DFT results

ZrC (space group Fm-3m), in tension along [110], other stresses relaxed; DFT (r2SCAN) (remark: past the first instability in r2SCAN); length of the most stretched Zr–C bond at 30% tensile strain: 2.702 Å; length of the most stretched Zr–C bond at 32.5% tensile strain: 2.732 Å; length of the most stretched Zr–C bond at 35% tensile strain: 2.762 Å; length of the most stretched Zr–C bond at 37.5% tensile strain: 2.787 Å
amorphous oxide with a metal composition of In:Ga:Zn = 1:4:1, In atom (bonded to 6 O at 2.04 to 2.58 Å), quenched sample no. 7, free of defects; r2SCAN with semicore states (remark: such values missed their lab check, which had only other elements; a learned potential made the glass); QCC C_Q for In-115: -230 MHz
oxidation of the Si-Si bond in the SiH$_{3}$-SiH$_{3}$ cluster (a model for silicon) by the HO$_{2}$⁻ anion in aqueous medium, 1 extra explicit H2O, 1 M etchant, multistep oxidation; PBE0-D3(BJ)/SMD//B3LYP-D4 (remark: this method missed its lab check; with so few waters the barrier may be far off); overall free-energy barrier ΔG‡ (25 °C, largest climb from the reactants or any earlier minimum): 29.8 kJ/mol; log10 of the per-bond transition state theory rate in s⁻¹ at 25 °C in 1 M etchant: 7.6
β-Si$_{3}$N$_{4}$, vacancy on the nitrogen sublattice adjacent to an oxygen-on-nitrogen substitution, on N bonded to 3 Si at 1.73 Å on average and N bonded to 3 Si at 1.74 Å on average, magnetization 1 μB per cell at charge +1 and 0 μB per cell at charge 0; hybrid DFT (HSE06) (remark: one charge is never the lowest (negative U); such values missed their lab check); lattice relaxation energy in charge state +1, starting from the relaxed structure of charge state 0: 0.99 eV; mean number of phonons emitted (Huang–Rhys factor) on relaxing in charge state +1 from the charge 0 geometry: 18; effective phonon frequency ħΩ for charge state +1 in the +1/0 configuration coordinate diagram: 47 meV; lattice relaxation energy in charge state 0, starting from the relaxed structure of charge state +1: 1.10 eV; mean number of phonons emitted (Huang–Rhys factor) on relaxing in charge state 0 from the charge +1 geometry: 19; effective phonon frequency ħΩ for charge state 0 in the +1/0 configuration coordinate diagram: 53 meV
a 5-atom Bi cluster on bare rutile TiO2(110), unreacted with the surface; r2SCAN+rVV10 (remark: this method missed its lab check; depends on the slab's thickness); heaped or upright form energy, taken relative to the flat-lying form: -1.01 eV
hexagonal GaN, vacancy on the gallium sublattice adjacent to a tin-on-gallium substitution, charge 0, spin 1, about Cs symmetry, nucleus: Ga with 4 N at 1.88 to 1.97 Å, 3.86 Å from the atom with the most spin; DD-PBE0 on HSE06 geometries (remark: the isotropic part lacks core polarization); Fermi contact term for ⁶⁹Ga: -6.45 MHz; axial hyperfine coupling constant b of ⁶⁹Ga (with A∥ = a + 2b): 0.17 MHz
reaction Si$_{2}$H$_{6}$* → SiH$_{3}$SiH$_{2}$* + H* on Ni-terminated δ-Ni$_{2}$Si(100) (axes b < a < c) precovered with 5.7 CO per nm², surface cell area 1.05 nm²; r2SCAN+rVV10//rev-vdW-DF2 (remark: the same calculation in rev-vdW-DF2 missed its lab check on clean surfaces' barriers); apparent activation energy relative to the gas-phase reactant: -1.62 eV; E$_{TS}$(covered) − E$_{TS}$(clean), both relative to the gas phase: 1.82 eV
a-Si:H with C_H = 10 at.% (simulation cell: H$_{12}$Si$_{108}$), reaction Si-Si + HBr → Si-Br + H-Si of one molecule with one Si-Si bond, one bond picked for low E$_{TS}$, r = 2.33 Å, attacked Si coordination: 4 Si, leaving Si coordination: 4 Si at 89°/111°/134° to the bond; rev-vdW-DF2 on r2SCAN+rVV10 geometries (remark: not checked against measurements; a learned potential made the glass; some cells of the glass have a lower form); reactant complex energy with respect to the isolated molecule and the empty glass: -0.48 eV
adsorbate-free NiAl(110), ordered monolayer of the carboxylic acid C12H24O2 (R-COOH → RCOO* + ½ H2, R = undecyl), coverage 4.33 molecules nm⁻², 1 per surface cell; rev-vdW-DF2 (remark: not checked against measurements); reaction energy per molecule relative to the uncoated surface and gas-phase molecules (negative = favorable): -2.38 eV; SAM formation energy per area vs the unfunctionalized surface and gas-phase precursor (favorable when negative): -10.3 eV/nm²; work function Φ of the uncoated substrate: 4.95 eV
α-Al$_{2}$O$_{3}$ (space group #167), hydrogen in an interstitial position adjacent to a zirconium-on-aluminum substitution, charge +1, spin 1/2, about C1 symmetry, nucleus: O with 1 H at 1.59 Å and 4 Al at 1.90 to 2.04 Å, 1.59 Å from the atom with the most spin; hybrid DFT (HSE06) (remark: this charge is never the stable one); p-orbital spin population in the atom's PAW sphere: 0.129 electrons
AbC CaB stacking of parallel CdCl$_{2}$ on SnSe$_{2}$, stacking listed bottom to top, anions in uppercase, layers strained to a common in-plane lattice constant; DFT (LDA) (remark: not checked against measurements); stacking energy relative to AbC AbC: 52.06 meV per unit cell; vertical distance between the nearest atomic planes of adjacent layers: 3.643 Å; potential step (top vacuum minus bottom vacuum): 54.1 mV
OH-terminated monoclinic HfO$_{2}$(001) (7.6 bridging OH nm⁻²), band of the bend of OH bonded to two Hf (the highest in wavenumber of 3 such; 4 modes per cell), cell area 1.1 nm²; HSE06-D3(BJ) (remark: not checked against measurements); IR intensity per cell with the field normal to the surface: 5.5 km/mol
the transition state of the gas-phase silylation NbCl5 + Si2Cl6 → Nb(SiCl3)Cl4 + SiCl4, singlet path; ωB97X-D3(BJ); unsigned imaginary frequency ν$_{i}$: 156 cm^-1; niobium–chlorine interatomic distance for the additional bond joining the reactants: 2.61 Å; Mayer bond order of the additional Nb–Cl bond between the two reactants: 0.53; total Hirshfeld charge of the reactant 1 fragment: 0.20 e
MoP (space group #187), vacancy-mediated tin diffusion, on the Mo sublattice, in a pair with one Mo vacancy; RPBE on r2SCAN geometries (remark: the same calculation in r2SCAN missed its lab check; a structure wasn't relaxed in its final electronic state; an upper bound); Q at fixed vacancy concentration: 3.11 eV
α-quartz GeO2 (space group P3121), Y on Ge's site next to interstitial H, charge 0, C1 symmetry; HSE06 at r2SCAN's lattice; H–O bond length at the defect (72-site supercell, single k-point): 0.982 Å; hydrogen–oxygen contact distance to the closest acceptor in front of the defect's H (supercell of 72 sites, single-k-point sampling): 1.93 Å
amorphous In-Zn-O with In:Zn = 1:1, In atom (bonded to 5 O; 3.61 Å from the defect) at interstitial H (charge -1; as H on metal; nearest metals Zn at 1.6 Å, Zn at 1.6 Å, In at 2.9 Å, In at 2.9 Å and In at 3.2 Å); DFT (r2SCAN) (remark: such values missed their lab check, which had only other elements; a learned potential made the glass; usually not the lowest form at this charge; includes a lasting rearrangement of the glass); QCC C_Q for In-115: 191 MHz; quadrupolar asymmetry: 0.54
amorphous oxide with a metal composition of In:Ga:Zn = 1:2:1, In atom (bonded to 5 O; 3.45 Å from the defect) at an O vacancy (charge +2; the missing O was bonded to 1 In and 2 Ga; nearest metals In at 2.4 Å, Ga at 2.4 Å, Zn at 2.7 Å, Zn at 2.8 Å and Zn at 3.0 Å); DFT (r2SCAN) (remark: not checked against measurements; a learned potential made the glass; without the cell's charged background, about 0.2 eV higher per unit of positive charge; with the core hole its sign may differ); initial-state contribution to the In 1s binding energy shift from the average over In atoms in the defect-free film: -0.18 eV; In 1s binding energy shift without final-state effects, relative to the same atom in the absence of the defect: -0.14 eV
(111) surface of BaF$_{2}$, reaction Ba* + 2 F* + 2 HI(g) → Ba vacancy + BaI2(g) + 2 HF(g) at a top Ba atom (originally bonded to 7 F), 1.48 nm² surface cell; HSE06-D3(BJ)//r2SCAN+rVV10 (remark: r2SCAN+rVV10 missed its lab check on which materials etch); overall ΔE per removed atom: 4.96 eV
hydroxylated monoclinic ZrO2(-111), with 2.3 terminal OH, 2.3 bridging OH and 2.3 H2O per nm², etch step *Zr + *OH + HF(g) + HF(g) → *Zr-F + HF(g) + H2O(g) (HF turning OH into H2O, with a second HF as the proton's relay), 1.33 nm² cell; HSE06-D3(BJ)//r2SCAN+rVV10 (remark: the saddle covers only a later part of the step); calculated band gap of the thin slab at the transition state, including surface states: 5.55 eV
the reaction CH3CH(CH3)OH* → CH3CH(CH2)OH* + H* on Ru(0001) precovered with 4.9 C2H5 per nm², 1.02 nm² cell; harmonic transition-state theory on rev-vdW-DF2 (remark: this method missed its lab check on clean surfaces' barriers; the layer has a lower arrangement that the search missed; the search may have missed a lower arrangement of the layer; may be too fast, as any rise to the separated fragments isn't counted); log10 of the forward rate constant in s⁻¹ at 200 °C: 4.2; log10 of the forward rate constant in s⁻¹ at 300 °C: 5.6; log10 of the forward rate constant in s⁻¹ at 400 °C: 6.6
pristine AlN(10$\bar{1}$0), band of the antisymmetric Al-N stretch of N bonded to three Al and Hf (the 3rd highest in wavenumber of 3 such; one mode per cell) at the reacting site after the step Hf(NMe2)4 → Hf(NMe2)3* + NMe2*, cell area 0.9 nm²; r2SCAN+rVV10 (remark: not checked against measurements; the product may have lower forms); IR intensity per cell with the field normal to the surface: 2.3 km/mol
cubic ZnS, vacancy on the zinc sublattice, spin magnetic moments of 1 and 0 μB in charge states -1 and -2, respectively; HISS + one-dimensional multiphonon theory with HSE06 coupling (remark: one charge is never the lowest (negative U); from an extrapolated curve; other routes probably dominate; such values missed their lab check badly, and real capture can be far faster); hole capture cross section by direct multiphonon emission at 300 K for the defect in charge state -2: 2.6e-17 cm²
first intermediate in the dissolution of SiGe in water, hydrolysing the Si-Ge bond of the cluster model Si(OH)$_{3}$-Ge(GeH$_{3}$)$_{3}$, 3 further explicit waters, in pure water, associative path; at this point: adduct; B3LYP-D4/C-PCM; length of the Si–Ge bond to the leaving group: 2.407 Å
RuSi (space group #221), tin-on-ruthenium substitution, chemical potentials bounded by the elemental phases or spontaneous vacancy formation, competing compounds not considered; RPBE on r2SCAN geometries (remark: not checked against measurements; may not be converged with the cell's size); heat of solution of bulk tin at the Ru-rich limit: 4.98 eV; heat of solution of bulk tin at the Si-rich limit: 4.51 eV